Compound	Space group	Case	Theory	Remark	Result
CaSn₄	I4/mmm, No. 139	-	DFT-LDA	-	density of states within about 0.2 eV of the Fermi level 0.606 states/eV per atom
AuBaCuZn	R3m, No. 160	-	PBEsol+SOC	-	density of states within about 0.2 eV of the Fermi level 0.519 states/eV per atom; mean Fermi velocity 5.591 10⁵ m/s
GaPd₆Y	P4/mmm, No. 123	-	HSE06 hybrid DFT	-	density of states within about 0.2 eV of the Fermi level 0.402 states/eV per atom
nickel disulphide	P3̄m1, No. 164	-	HSE12s	-	density of states within about 0.2 eV of the Fermi level 0.299 states/eV per atom; mean Fermi velocity 3.590 10⁵ m/s
Au₂LaSn₂	P2₁/m, No. 11	-	r2SCAN meta-GGA	doubtful	density of states within about 0.2 eV of the Fermi level 0.347 states/eV per atom
SiSn	Cm	-	DFT-LDA	-	density of states within about 0.2 eV of the Fermi level 0.413 states/eV per atom
Ge₂MoNi	P4mm, No. 99	keeping the MoNiCu₂ lattice	MS-B86bl	doubtful: the average over energy may be far from the value at the Fermi level itself, and can even change the other way	density of states within about 0.2 eV of the Fermi level 0.525 states/eV per atom
Au₃Ca₂	P3̄m1, No. 164	-	MS1	-	density of states within about 0.2 eV of the Fermi level 0.340 states/eV per atom
C₄TiV₂W	Pmm2, No. 25	-	DFT (PBEsol)	-	density of states within about 0.2 eV of the Fermi level 0.642 states/eV per atom; shear modulus (Hill average) 107.8 GPa; Young's modulus (Hill average) 288.8 GPa; Poisson's ratio (Hill average) 0.340; longitudinal speed of sound in a polycrystal 7.380 km/s; transverse speed of sound in a polycrystal 3.635 km/s
MgRhZn	Imma, No. 74	-	r2SCAN meta-GGA	-	density of states within about 0.2 eV of the Fermi level 0.367 states/eV per atom; Drude plasma energy (mean over directions) 5.395 eV; resistivity times mean free path, ρλ (mean over directions) 12.26 10⁻¹⁶ Ω m²
V4FeW3	Im-3m	+5.4% shear strain between [110] and [001]	HSE06 hybrid DFT	-	density of states within about 0.2 eV of the Fermi level 0.364 states/eV per atom; energy relative to the unstrained cell 9.941 meV/atom; shear stress 5.054 GPa
AlNiRuZr	F4̄3m, No. 216	-	HSE06 hybrid DFT	-	density of states within about 0.2 eV of the Fermi level 0.557 states/eV per atom; mean Fermi velocity 4.698 10⁵ m/s; elastic constant C11 158.3 GPa; elastic constant C12 198.8 GPa; elastic constant C44 89.87 GPa
Mg₂Rh	P3̄m1, No. 164	-	DFT-LDA	-	density of states within about 0.2 eV of the Fermi level 0.452 states/eV per atom
Nb4InC2Se	P-6m2	-	DFT (PBEsol)	-	density of states within about 0.2 eV of the Fermi level 0.384 states/eV per atom; shear modulus (Hill average) 104.8 GPa; Young's modulus (Hill average) 263.8 GPa; elastic constant C11 308.6 GPa; elastic constant C12 82.75 GPa; elastic constant C13 142.1 GPa
Au₂BaGa₂	I4/mmm, No. 139	-	mBEEF	-	density of states within about 0.2 eV of the Fermi level 0.523 states/eV per atom
AlSr	I4/mmm, No. 139	keeping the BaAl lattice	rMGGAC	-	density of states within about 0.2 eV of the Fermi level 0.603 states/eV per atom
Ag₂NiO₂Se₂Sr₂	I4/mmm, No. 139	-	r2SCAN meta-GGA	-	density of states within about 0.2 eV of the Fermi level 0.183 states/eV per atom; spin polarisation near the Fermi level -73.19 %; largest spin moment on one atom 1.488 μB
Ag₈ScZr	P4/m, No. 83	-	optB88-vdW	-	density of states within about 0.2 eV of the Fermi level 0.262 states/eV per atom
Ag₃BiTe₄	I4/mmm, No. 139	-	DFT (PBEsol)	-	density of states within about 0.2 eV of the Fermi level 0.532 states/eV per atom; shear modulus (Hill average) 20.15 GPa; Young's modulus (Hill average) 54.79 GPa; elastic constant C11 112.1 GPa; elastic constant C12 44.07 GPa; elastic constant C13 34.53 GPa
Au6InSn	P-6m2	-	r²SCAN+SOC	-	density of states within about 0.2 eV of the Fermi level 0.339 states/eV per atom
Ge₂Sn	I4₁/amd, No. 141	-	optPBE-vdW	-	density of states within about 0.2 eV of the Fermi level 0.104 states/eV per atom
hcp elemental silver	P6₃/mmc, No. 194	[0001]–[112̄0] shear strain: +4.5%	mBEEF	-	density of states within about 0.2 eV of the Fermi level 0.271 states/eV per atom; mean Fermi velocity 13.96 10⁵ m/s; energy relative to the unstrained cell 2.228 meV/atom; shear stress 1.027 GPa
C₂SbZnZr₄	P6̄m2, No. 187	-	DFT-LDA	-	density of states within about 0.2 eV of the Fermi level 0.576 states/eV per atom
RhSbV	F4̄3m, No. 216	pressurized to 7.5 GPa	DFT (PBEsol)	-	density of states within about 0.2 eV of the Fermi level 0.856 states/eV per atom; mean Fermi velocity 1.775 10⁵ m/s; spin polarisation near the Fermi level 98.56 %; largest spin moment on one atom 1.068 μB
PdSi	P4/nmm	-	MS1	-	density of states within about 0.2 eV of the Fermi level 0.235 states/eV per atom; mean Fermi velocity 7.243 10⁵ m/s
GeInMn₂	P4/mmm, No. 123	-	rev-vdW-DF2	-	density of states within about 0.2 eV of the Fermi level 0.675 states/eV per atom; mean Fermi velocity 2.788 10⁵ m/s; spin polarisation near the Fermi level -22.26 %; largest spin moment on one atom 1.985 μB
CaInMg	P4/nmm, No. 129	pressurized to 2 GPa	r²SCAN+SOC	doubtful	density of states within about 0.2 eV of the Fermi level 0.355 states/eV per atom
LiPd₇	Fm3̄m, No. 225	keeping the Pd₇Ni lattice	DFT (PBEsol)	-	density of states within about 0.2 eV of the Fermi level 1.472 states/eV per atom
Ca2RhPt3	R-3m	+6.75% shear strain between [1-100] and [0001]	HSE06 hybrid DFT	-	density of states within about 0.2 eV of the Fermi level 0.315 states/eV per atom; energy relative to the unstrained cell 16.83 meV/atom; shear stress 4.363 GPa
Al₂H₂Sr	P3̄m1, No. 164	-	r2SCAN meta-GGA	-	density of states within about 0.2 eV of the Fermi level 0.049 states/eV per atom
AsGeNi₂Y	I4mm, No. 107	keeping the YNi₂GeP lattice	WC	-	density of states within about 0.2 eV of the Fermi level 0.435 states/eV per atom
dihafnium silicide	I4/mcm, No. 140	(001) biaxial strain, ε = +2.4%	DFT (PBEsol)	doubtful	density of states within about 0.2 eV of the Fermi level 0.368 states/eV per atom